Calculations on Ti on Hf's site next to Y on Hf's site in HfZrO4 (space group Pc) (an ordered alloy) with PBE0 (remark: the host may rearrange around Ti_Hf–Y_Hf(+1)) yield an Eb (Ti(Hf)^{•} + Y(Hf)^{×} -> (Ti(Hf)-Y(Hf))^{•}, positive = bound) of 0.34 eV.